Ti3TaAl2C2 (space group P3m1), (11-20) surface, 4.6 Å film | optB88-vdW | density of states within about 0.2 eV of the Fermi level: 0.758 states/eV per atom
W2MoVO8 (space group Cmm2), (100) surface, 10.2 Å film | r2SCAN meta-GGA (remark: doubtful) | net moment: 0.14 μB per atom
tungsten(IV) chloride (space group C2/m, no. 12), Br dopant on a Cl site (site 1 of 3), 1 of 24 replaced | HSE06 hybrid DFT | calculated gap between filled and empty levels: 1.068 eV
MoMn₂Al (space group P4/mmm, no. 123), (110) surface plane, slab thickness = 6.2 Å | r2SCAN meta-GGA (remark: doubtful) | surface energy: 1.90 J/m²
HfZrSn₂S₈ (space group I4̄m2, no. 119) | HSE06 hybrid DFT | energy of formation: -0.91 eV per atom
PdF4, (100) film, about 12 Å thick, with Br for the outermost F | HISS (remark: doubtful: this k-mesh is coarse for a metal) | electron affinity: 7.64 eV
Hf₆CuGa₂ (space group P6̄2m, no. 189) | r2SCAN-L | density of states within about 0.4 eV of the Fermi level: 0.878 states/eV per atom
CuGaAl (space group P4/nmm, no. 129), (101) surface plane, slab thickness = 9.9 Å | HSE06 hybrid DFT | density of states within about 0.2 eV of the Fermi level: 0.375 states/eV per atom
AsP₃Te₆ (space group Cm, no. 8) | rVV10 | shear modulus (Hill average): 14.60 GPa | Young's modulus (Hill average): 37.75 GPa | highest zone-centre vibration of the computed cell: 255.8 cm⁻¹ | energy of mixing from As2Te3 and P2Te3 in the R-3m structure: -8.182 meV/atom | Poisson's ratio (Hill average): 0.293
SrMgZn₂Ge₂ (space group P3̄m1, no. 164), neutral Mg-on-Ge antisite, vs. pure elements, 24 atoms/cell | r2SCAN meta-GGA | defect formation energy: 1.74 eV
SbAsO₃ (space group P2₁/c, no. 14), isolated sheet, thickness of 3 layers | HISS | ionization potential: 6.86 eV
Ca₂SnTe₃ (space group P3̄m1, no. 164) | HISS | calculated smallest direct gap: 1.973 eV | hole mass (harmonic mean over directions): 0.391 m_e
Ba₂ThCu₂S₅ (space group C2/m, no. 12), (010) surface plane, slab thickness = 6.1 Å | HSE06 hybrid DFT | electron affinity: 2.85 eV
Sr₃TiAl₂O₉ (space group P3̄m1, no. 164), neutral O vacancy (next to 2 Al), vs. pure elements, 45 atoms/cell | HSE06 hybrid DFT (remark: doubtful: it includes the strain energy of another functional's geometry) | defect formation energy: -1.90 eV
Y₅RuIr₄ (space group P4/mmm, no. 123), (110) surface plane, slab thickness = 4.8 Å | DFT (PBEsol) (remark: doubtful) | density of states within about 0.2 eV of the Fermi level: 0.534 states/eV per atom
Y₂ScAlO₆ (space group P2₁/c, no. 14), (010) surface plane, slab thickness = 5.5 Å | WC (remark: doubtful: it includes the strain energy of another functional's geometry) | surface energy: 1.53 J/m²